First-principles data

Task: estimate the rev-vdW-DF2 result for surface reaction Mo(PF$_3$)$_6$* → Mo(PF$_3$)$_5$* + PF$_3$* over Si-terminated tetragonal MoSi$_2$(112) pre-covered by 2.4 Cl atoms per square nanometre (slab cell with a surface area of 1.65 nm²).
Answer: Mo-P separation at the saddle point for the dissociating bond 4.06 angstrom, TS imaginary mode frequency with a frozen slab (absolute value) 34 cm^-1, q$_{Bader}$(ads) at the TS -0.18 e and ΔZPE‡ (forward) -0.05 eV